## cubic Laves phase Au2Pb, +3.6% biaxial strain in the (110) plane, other dimensions held
EAM (force field) results
min. optical phonon freq. at Γ (imag. as negative): 35.12 cm⁻¹

## orthorhombic BaTiO3, +1% biaxial strain in the (001) plane, other dimensions held
DFT (PBE) results
E(ε) − E(0): 2.310 meV/atom
average in-plane stress (σ_xx + σ_yy)/2 (tensile > 0): 3.004 GPa